Simulation summary

When a Zr₄BTe₄(010) slab (No. 12) (5.6 Å film) is calculated with HSEsol, the computed electronic band gap is 0.00 eV.
When a neutral Mg vacancy (V_Mg) (next to 2 Ga and 10 Mg) in Mg₁₄CrGa (No. 187) (32-atom cell) is calculated with DFT (LDA) (remark: doubtful), the net μ_spin per cell is 7.783 μB.
When a neutral Cr-on-Ir antisite (site 1 of 2) in CrIr2Rh (I-4m2) (32-atom cell) is calculated with MS1 (remark: doubtful), the net μ_spin per cell is 14.76 μB and the largest single-site spin moment (m_max) is 2.300 μB.
We ran PET-OMat-S (machine-learned potential) on MgCd₃Hf₄Bi₄ (No. 38) and found that its E_form is -0.11 eV/atom.
We ran v2-sregTM on a ThSb(110) slab (No. 221) (16.2 Å film) and found that its mean density of states in a window of roughly ±0.2 eV centred on EF is 1.002 states/eV per atom.
We ran vdW-DF-cx on a Ga-on-In substitution (Ga_In) in Cu₂In (No. 227) (1 in 8) (remark: doubtful) and found that its mean density of states in a window of roughly ±0.4 eV centred on EF is 0.283 states/eV per atom.
When a neutral Pd vacancy (Vac_Pd) (site 2 of 5) in ScVPd₁₄ (No. 123) (32-atom cell) is calculated with DFT-PBEsol, the mean density of states in a window of roughly ±0.4 eV centred on EF is 1.121 states/eV per atom, the degree of spin polarisation around EF is 2.18 %, the net μ_spin per cell is 0.466 μB and the largest single-site spin moment (m_max) is 0.235 μB.
We ran r2SCAN+D3(BJ) on a 2D form of BSe (No. 42) (1 layer) and found that its E_form is -0.16 eV/atom.
We ran DFT-r2SCAN on a neutral Te vacancy (V_Te) (site 7 of 7) in Pb₄Cd₂SnTe₇ (No. 8) (42-atom cell, from the pure elements) and found that its defect formation energy is 2.23 eV.
We ran DFT (LDA) on an As-on-Te substitution (As_Te) (site 4 of 4) in HfSnS₂Te₂ (No. 156) (1 in 12) (remark: doubtful: it includes the strain energy of another functional's geometry) and found that its substitution energy E_sub is 0.66 eV.
When a neutral C interstitial in RhZn2Ga (P63/mmc) (32-atom cell) is calculated with DFT-PBEsol, the mean density of states in a window of roughly ±0.4 eV centred on EF is 0.295 states/eV per atom.
When Zr₇CN₆ (No. 12) is calculated with optB88-vdW, the mean density of states in a window of roughly ±0.4 eV centred on EF is 0.319 states/eV per atom.
We ran EV93 on an ordered Ba₀.₂₅Ca₀.₇₅Se(110) slab (No. 123) (6.1 Å film) and found that its conduction band minimum below the vacuum level is 1.64 eV.
When a La₂PtPd(112̄0) slab (No. 166) (6.3 Å film) is calculated with r2SCAN+SOC, the mean density of states in a window of roughly ±0.2 eV centred on EF is 0.624 states/eV per atom.
We ran DFT-PBEsol on a Hf-on-Rh substitution (Hf_Rh) in A15 Cr₃Rh (No. 223) (12.5% Hf) (remark: doubtful) and found that its net μ_spin per cell is 1.863 μB and its largest single-site spin moment (m_max) is 0.128 μB.
When a neutral La-on-Co antisite (La_Co) in La₂Ru₃Co (No. 166) (24-atom cell) is calculated with DFT-r2SCAN, the mean density of states in a window of roughly ±0.4 eV centred on EF is 0.993 states/eV per atom, the degree of spin polarisation around EF is -9.68 %, the net μ_spin per cell is 1.751 μB and the largest single-site spin moment (m_max) is 1.386 μB.
When a neutral F interstitial (Fᵢ) in CuInAl₄O₈ (No. 216) (28-atom cell) is calculated with DFT-r2SCAN, the net μ_spin per cell is 1 μB and the largest single-site spin moment (m_max) is 0.568 μB.
When the (11-20) surface of Pb2SnSeTe2 (P3m1) (8.9 Å film) is calculated with DFT-HSE06, the ionization energy is 4.90 eV.
We ran DFT-HSE06 on a Ca₃N₂(100) slab (No. 12) (4.9 Å film) and found that its computed electronic band gap is 0.69 eV. Measurements on bulk Ca3N2 (α, anti-bixbyite, Ia-3) find a band gap of 1.55 eV.
When Ti₂VCN₂ (No. 107) is calculated with DFT (LDA), the mean density of states in a window of roughly ±0.4 eV centred on EF is 0.479 states/eV per atom.
When a neutral F vacancy (site 4 of 4) in GaF3 (Cmcm) (24-atom cell) is calculated with DFT-HSE06, the computed maximum gap around the Fermi energy is 4.749 eV, the computed energy of the lowest unoccupied state relative to the highest occupied state is 1.262 eV, the net μ_spin per cell is 1 μB and the largest single-site spin moment (m_max) is 0.190 μB. In the lab, undoped GaF3 (R-3c) shows a band gap of 9.8 eV.
We ran PBEsol+DMFT on a neutral As-on-Co antisite in LaCoAs2 (P4/nmm) (32-atom cell) and found that its highest long-lived on-site d-electron moment in the paramagnetic (PM) phase is 0.500 μB and its largest instantaneous d-electron local moment is 1.488 μB.
We ran HSE03 on TaGa2Al (I4/mmm) and found that its computed electronic band gap is 0.00 eV.
When BiSbSe₂Te (No. 160) is calculated with rev-vdW-DF2, the mean atomic volume is 29.8 Å3/atom.